## N-on-O substitutional defect near the amorphous Al₂O₃/amorphous InGa₃Zn₂O₈ heterointerface, 2.5 Å into the amorphous InGa3Zn2O8 from interface 1
DFT-r2SCAN results
remark: one site in one model; one charge is only metastable; the glass itself may hold the carrier; includes a wider rearrangement of the stack; an unsure charge correction; the same calculation in HSE06 missed its lab check
defect level (+5/+4) above E_V of a-InGa₃Zn₂O₈: 2.11 eV

## Zn-on-Hf substitutional defect near the amorphous HfO₂/amorphous InGa₃Zn₂O₈ heterointerface, 1.0 Å into the amorphous HfO2 from interface 1, at a site bonded to 5 O
DFT-HSE06 results
remark: one site in one model; a metastable level; not converged with the cell's size; this method missed its lab check
defect level (-1/-2) above E_V of a-InGa₃Zn₂O₈: 1.45 eV
trap level (-1/-2) below E_C of a-InGa₃Zn₂O₈: 1.41 eV
defect level (-1/-2) above E_V of a-HfO₂: 0.89 eV
trap level (-1/-2) below E_C of a-HfO₂: 4.66 eV